Calculated properties

platinum in R-3m
functional: PET-OMat-S (machine-learned potential)
energy relative to fcc: 37.11 meV per atom

hcp gold in P6₃/mmc
functional: RPA@r2SCAN
energy relative to fcc: 6.80 meV per atom

body-centered cubic elemental lead
functional: MEAM (force field)
energy relative to fcc: 28.70 meV per atom

dhcp palladium
functional: GFN1-xTB (tight binding)
energy relative to fcc: 13.18 meV per atom

4H-copper
functional: RPA@r2SCAN
energy relative to fcc: -10.48 meV per atom